Simulation summary

Q: What does GGA-PBEsol give for the (110) surface of AlCu (P4/mmm) (11.8 Å film)?
A: The surface energy σ is 1.29 J m⁻².